Computed values

Calculations on cadmium metastannate in #62 (temperature: 300) with Boltzmann equation in PET-MAD, on a structure that the potential relaxed and DFT didn't yield a mean phonon thermal conductivity κ$_{ph}$ at room temperature from the Peierls-Boltzmann equation with a learned interatomic potential of 3.58 W/m·K, a highest principal lattice thermal conductivity at room temperature from the Peierls–Boltzmann equation with a machine-learned force field of 3.97 W/m·K, a phonon thermal conductivity κ$_{ph}$ in the direction where it is lowest, from the Boltzmann equation with an ML potential at room temperature of 3.07 W/m·K, a MLIP-based Boltzmann-transport lattice thermal conductivity anisotropy (highest/lowest direction) at room temperature of 1.29, an isotropic average of κ$_l$ at room temperature in the absence of isotopic disorder (MLFF-based Boltzmann transport calculation) of 3.60 W/m·K and an average phonon linewidth-to-frequency ratio at room temperature from the Boltzmann transport equation with a machine-learned interatomic potential of 3.5 %.

With Boltzmann equation in PET-MAD, on a structure that the potential relaxed and DFT didn't, we obtain for Na$_2$BaCdSb$_2$ in #26 (temperature: 300) a mean phonon thermal conductivity κ$_{ph}$ at room temperature from the Peierls-Boltzmann equation with a learned interatomic potential of 0.46 W/m·K, a highest principal lattice thermal conductivity at room temperature from the Peierls–Boltzmann equation with a machine-learned force field of 0.62 W/m·K, a phonon thermal conductivity κ$_{ph}$ in the direction where it is lowest, from the Boltzmann equation with an ML potential at room temperature of 0.32 W/m·K, a MLIP-based Boltzmann-transport lattice thermal conductivity anisotropy (highest/lowest direction) at room temperature of 1.93, an isotropic average of κ$_l$ at room temperature in the absence of isotopic disorder (MLFF-based Boltzmann transport calculation) of 0.46 W/m·K and an average phonon linewidth-to-frequency ratio at room temperature from the Boltzmann transport equation with a machine-learned interatomic potential of 5.6 %.